DFT results

Formula  Symmetry  Functional  V/N [Å³ per atom]
Sc5SiS5  C2/m  MACE-MPA-0 (machine-learned potential)  19.7